Computed values

Calculations on the ligand transfer O* + SOCl2 → O-SOCl* + Cl*, which hands Cl to a top Si atom (originally bonded to 4 O) on a-SiO$_2$ carrying 1.4 free OH nm⁻² (lateral cell area of 1.45 nm²) with rev-vdW-DF2//r2SCAN+rVV10 (remark: not checked against measurements; one patch of a glass that a learned potential made; the barrier may be largely the molecule's release from another site; the site is in a strained three-membered ring; the surface is metastable, as it has a lower form) yield an energy barrier from the adsorbed state of 1.51 eV, an energy of the transition state relative to the isolated reactants of 0.86 eV, a reverse barrier of 1.88 eV and an overall barrier (largest rise from any state to a later one) of 1.51 eV.